Computed values

formula  system  method  remark  result
bare cubic TaN(100), distorted  surface Ta atom (bonded to 5 N, and to O of the adsorbate; 0.3 Å below the adsorbate-free surface's top heavy atom) beside reacted MoOCl4 (split into Cl4Mo (on N and Ta) and O (on Ta)), coverage 0.65 per nm²  PBEsol ΔSCF on r²SCAN+rVV10 geometries  its lab check passed, but had no case like this; the thin slab distorts; the surface is metastable, as it has a lower form; the slab is probably too thin, so it may be 0.4 eV off; other products may be lower  tantalum 4f7/2 core-electron binding energy shift (ΔCEBE) from the same level in the substrate 0.63 eV
Ir(111) with one fcc-bound O atom per four top-layer Ir atoms (2×2 periodicity)  Ta atom (bonded to 5 F, and to O of the surface) of intact adsorbed TaF5, coverage 0.98 per nm²  PBEsol ΔSCF on r²SCAN+rVV10 geometries  not checked against measurements; a bond of the surface opens; less sure for a transition metal in a compound  EB(Ta 4f7/2) + Φ(adsorbate-free surface) − EB(Ta 4f7/2 of Ta bonded to 5 F in gas-phase TaF5) -4.45 eV